First-principles data

RuPtCuAl [Pmmm] by PBEsol (remark: doubtful: the cell and its end members may not have kept one structure) -> Pt2CuAl–Ru2CuAl mixing energy (P4/mmm endmembers as reference) 23.86 meV per atom